GGA-PBEsol predicts that TiPO₄ [No. 63] (-0.5% isotropic strain within the (010) plane) has a strain-induced change in total energy of 0.551 meV atom⁻¹ and a mean in-plane stress σ_∥ (positive = tensile) of -1.334 GPa. PET-MAD-S 1.6 (machine-learned potential) predicts that VGaC₂ [No. 156] (+3.6% isotropic strain within the (0001) plane) has a strain-induced change in total energy of 34.17 meV atom⁻¹ and a mean in-plane stress σ_∥ (positive = tensile) of 12.32 GPa. PET-OMat-S (machine-learned potential) predicts that Ni₂NbSc [No. 6] (under uniaxial strain of +2.4% in the [100] direction) has a strain-induced change in total energy of 1.424 meV atom⁻¹ and a σ (uniaxial, tension positive) of 1.152 GPa. PET-OMAD-S+D3(BJ) (machine-learned potential) gives rutile MgF₂ (under biaxial strain of -3.6% in the (001) plane, other dimensions fixed) a strain-induced change in total energy of 22.48 meV atom⁻¹ and a mean in-plane stress σ_∥ (positive = tensile) of -10.11 GPa. PBE+D3(BJ) predicts that ReWS₄ [No. 8] (+3% isotropic strain within the (100) plane) has a strain-induced change in total energy of 17.21 meV atom⁻¹ and a mean in-plane stress σ_∥ (positive = tensile) of 4.862 GPa. GGA-PBEsol gives SnSi5 [P3m1] (+2.4% biaxial strain in the (0001) plane, other dimensions held) a strain-induced change in total energy of 14.90 meV atom⁻¹ and a mean in-plane stress σ_∥ (positive = tensile) of 4.276 GPa. MACE-MPA-0 (machine-learned potential) predicts that Fe₇MnB₄ [No. 35] (under biaxial strain of +2.4% in the (001) plane, other dimensions fixed) has a strain-induced change in total energy of 16.23 meV atom⁻¹ and a mean in-plane stress σ_∥ (positive = tensile) of 11.46 GPa. revPBE gives Cs2SnGeI6 [P4/m] (-3% uniaxial strain along [001]) (remark: doubtful: it includes the strain energy of another functional's geometry) a strain-induced change in total energy of 7.911 meV atom⁻¹.